Q: What does r2SCAN meta-GGA give for the Mössbauer hyperfine parameters of 237Np in rhombohedral CsNpF₆ (space group No. 148)?
A: The isomer shift against NpAl2 (Np) is -39 mm/s.

Task: estimate the r²SCAN+rVV10 result for trigonal InGaSnF₆ (space group No. 156).
Answer: gap slope with pressure -276 meV/GPa, calculated gap slope with log volume 4.74 eV, calculated least direct gap slope with log volume 3.74 eV and hydrostatic bulk modulus 17.2 GPa